Simulation summary

Sr3W2O9 [C2/c], vanadium-for-W substitution; DD-RSH-CAM; (0/-) acceptor level above the valence band: 2.29 eV; (0/-) acceptor level below the conduction band: 3.16 eV; (-/2-) double acceptor level above the valence band: 3.28 eV; (-/2-) double acceptor level below the conduction band: 2.18 eV